{"compound": "Na2ZrF6", "space_group": "P-31m", "method": "DFT (r2SCAN)", "remark": "doubtful", "electron band mass [m0]": 6.23}
{"compound": "ordered MgPb2Se2.5Te0.5", "space_group": "P3m1", "method": "vdW-DF", "electron band mass [m0]": 0.56}
{"compound": "AgCa2Br5", "space_group": "C2/c", "method": "DFT (LDA)", "electron band mass [m0]": 0.30}
{"compound": "ordered Mg0.25Cd0.75Se0.5S0.5", "space_group": "Cmm2", "method": "DFT-PBEsol", "electron band mass [m0]": 0.13}